DFT results

crystal, space group, method, remark, E_f [eV per atom]
monoclinic Na3Ag2AuC6, C2/m, SOGGA11, -, 0.35
cubic MgTiRhTl, F-43m, PET-OMAD-S (machine-learned potential), -, -0.19
monoclinic ordered CdSiP0.5Sb0.5As, C2, MACE-MPA-0 (machine-learned potential), -, -0.10
tetragonal ordered Hf0.5Ti0.5Ag, P4mm, HSE06, doubtful: it includes the strain energy of another functional's geometry, -0.05
rhombohedral ordered AlP0.4Sb0.6, R3m, PBEsol, -, -0.23
BaMgCO3F2, P63/m, SevenNet-0 (machine-learned potential), -, -2.76
GeSi6C, P3m1, AM05, doubtful: it includes the strain energy of another functional's geometry, 0.29
AgCs2AlF6, Fm-3m, PBEsol, -, -2.80